Computed values

Sc2CuC2 (C2/m) was studied in DFT-r2SCAN, where its lattice constant a equals 10.33 Å, its lattice constant b equals 4.679 Å, its lattice constant c equals 6.572 Å, its density equals 4.278 g/cm³, its mean distance to the nearest neighbour equals 2.036 Å and its β of the conventional cell equals 119.8 °.
Nb$_{3}$Mo$_{2}$Al (P4/mmm) was studied in DFT-HSE06, where its energy of formation equals -0.22 eV per atom.
Within DFT-r2SCAN, BaCo$_{6}$As$_{2}$ (P4/mmm) ((001) in-plane biaxial strain of +0.8%) is found to have a density of states within about 0.2 eV of the Fermi level of 0.770 states/eV per atom, a spin polarisation near the Fermi level of -54.25 % and a largest spin moment on one atom of 2.036 μB.
V2SnO6 (P-31m) (spins alternating (11-20) planes) was studied in DFT-HSE06, where its largest spin moment on one atom equals 0.000 μB.
Ta5Mn4Ir (P4/mmm) (+2.4% uniaxial strain along [110]) was studied in PET-OMat-S (machine-learned potential), where its energy relative to the unstrained cell equals 5.069 meV/atom and its uniaxial stress, positive in tension equals 4.656 GPa.
Within BEEF-vdW, Ir$_{2}$Pd$_{2}$CoNi$_{3}$Si$_{4}$ (Fmm2) (ordered variant in C2) is found to have a density of states within about 0.4 eV of the Fermi level of 0.540 states/eV per atom.
SnH3Br (Pmn21) was studied in PET-MAD-S 1.6+D3(BJ) (machine-learned potential), where its volume equals 20.3 Å³ per atom.
Within BEEF-vdW, RaMnSO$_{6}$ (P312) (at a pressure of 6 GPa) is found to have a volume of 12.9 Å³ per atom.
ordered Mo$_{0.5}$W$_{0.5}$Pt$_{2}$Si$_{3}$ (Pm) was studied in optB88-vdW, where its density of states within about 0.4 eV of the Fermi level equals 0.221 states/eV per atom.
HfVSb (I4/mmm) ((110) in-plane biaxial strain of +1%) was studied in BEEF-vdW, where its volume equals 19.8 Å³ per atom.
Within rVV10, C$_{6}$HBr$_{2}$N$_{3}$O$_{6}$ (C2) is found to have a lowest optical phonon at the zone centre (negative if imaginary) of 48.47 cm⁻¹.
Within DFT-PBEsol, CoPt$_{2}$Ge$_{4}$ (C2/m) is found to have a volume of 15.7 Å³ per atom.
Within DFT-PBEsol, KLi2LaCl6 (R3) is found to have an energy of formation of -2.10 eV per atom.
ReNi$_{7}$ (Fm-3m) was studied in MS-PBEl, where its density of states within about 0.2 eV of the Fermi level equals 1.339 states/eV per atom, its spin polarisation near the Fermi level equals -25.48 % and its largest spin moment on one atom equals 0.923 μB.
Mg$_{5}$BeS$_{3}$Se$_{3}$ (P3m1) was studied in DFT-r2SCAN, where its energy of formation equals -1.44 eV per atom.
MgGeZnSe$_{3}$ (P3m1) (at a pressure of 1 GPa) was studied in DFT-HSE06, where its volume equals 20.3 Å³ per atom.